Crystal & Symmetry & System & Method & Remark & ΔEf [eV] \\
\hline
BaPd2Bi3 intermetallic & R-3m & point defect C_i^0, 24-atom cell, from the pure elements & DFT (PBEsol) & - & 4.80 \\
ZrBrCl & - & point defect Br_Cl^0 in a sheet, 36-atom cell, from the pure elements & PET-OMat-S+D3(BJ) (machine-learned potential) & - & 0.47 \\
Ta5NbAs3P3 & P3m1 & point defect V_As^0 (site 2 of 3), 36-atom cell, from the pure elements & DFT (PBEsol) & - & 3.92 \\
BaMg6Zn4 intermetallic & P-6m2 & point defect V_Mg^0 (11-fold site), 33-atom cell, from the pure elements & SevenNet-0 (machine-learned potential) & - & 0.89 \\
Ca2Au4Ga3Sn intermetallic & P-4m2 & point defect Sn_Ga^0 (4-fold site), 30-atom cell, from the pure elements & hybrid DFT (HSE06) & doubtful: it includes the strain energy of another functional's geometry & 0.28 \\
Sn3Ge4 & Cm & neutral Ge vacancy (site 3 of 8), 42-atom cell, Ge-rich & DFT (LDA) & doubtful: it includes the strain energy of another functional's geometry & 2.17 \\
Sc6IrAg5 intermetallic & C2/m & point defect Sc_Ag^0 (site 2 of 3), 36-atom cell, from the pure elements & MACE-MPA-0 (machine-learned potential) & - & 1.12 \\
Ba2Ca2PBiO & I4mm & point defect V_Ba^0 (14-fold site), 35-atom cell, from the pure elements & DFT (r2SCAN) & doubtful & 4.07 \\
Ge3Si2C & P3m1 & point defect Ge_C^0, 54-atom cell, from the pure elements & DFT (PBEsol) & - & -2.32 \\
Ca6LaTe8 (calcium lanthanum telluride) & I4/mmm & point defect La_i^0, 30-atom cell, from the pure elements & hybrid DFT (HSE06) & doubtful: it includes the strain energy of another functional's geometry & -5.46 \\
Pb2Cd5Te7 (lead cadmium telluride) & P1 & point defect V_Cd^0 (site 1 of 5), 28-atom cell, from the pure elements & DFT (r2SCAN) & doubtful: it includes the strain energy of another functional's geometry & 1.93 \\
CaAg2ZnF8 (calcium silver zinc fluoride) & C2/m & point defect V_Ag^0, 24-atom cell, from the pure elements & DFT (r2SCAN) & - & 2.78 \\
Y3RuO6 (yttrium ruthenium oxide) & R-3 & point defect Cu_i^0, 40-atom cell, from the pure elements & hybrid DFT (HSE06) & doubtful: it includes the strain energy of another functional's geometry & 2.73 \\
La2YPt2 intermetallic & P4/mbm & point defect V_Pt^0, 30-atom cell, from the pure elements & SG4 & doubtful: it includes the strain energy of another functional's geometry & 2.48 \\
SrLaRu2Si2 & P4mm & neutral Ru-on-La antisite, 24-atom cell, from the pure elements & BEEF-vdW & - & 3.49 \\
Pd8Ge & I4/mmm & neutral Pd vacancy (next to 1 Ge and 11 Pd), 27-atom cell, Pd-rich & vdW-DF2 & doubtful: it includes the strain energy of another functional's geometry & -0.08 \\
IrGeSe & P-1 & point defect V_Se^0, 36-atom cell, from the pure elements & hybrid DFT (HSE06) & doubtful: it includes the strain energy of another functional's geometry & 3.88 \\
Ca3Y3AgS8 (calcium yttrium silver sulfide) & R-3m & point defect V_Y^0, 30-atom cell, from the pure elements & DFT (LDA) & doubtful: it includes the strain energy of another functional's geometry & 5.67 \\
Ba2NbN3 & C2/c & neutral N vacancy (site 2 of 4), 24-atom cell, from the pure elements & DFT (PBEsol) & - & 3.43 \\
RuRh4 & C2/m & neutral Ru-on-Rh antisite, 30-atom cell, Rh-rich & DFT (PBEsol) & - & 0.01 \\
Sn3Ge5SeTe7 & P1 & neutral Te interstitial, 32-atom cell, from the pure elements & DFT (PBEsol) & - & 2.53 \\
BeAl2Te4 (beryllium aluminum telluride) & I-4 & point defect V_Be^0, 35-atom cell, from the pure elements & DFT (r2SCAN) & - & 2.10 \\
ordered ZrCuGe0.5Si0.5Sb & P-4m2 & point defect Cu_Zr^0, 32-atom cell, from the pure elements & DFT (LDA) & doubtful: it includes the strain energy of another functional's geometry & 3.32 \\
ordered Mg0.375Zn0.625S & P3m1 & point defect V_Zn^0 (site 3 of 5), 48-atom cell, from the pure elements & hybrid DFT (HSE06) & doubtful: it includes the strain energy of another functional's geometry & 5.73 \\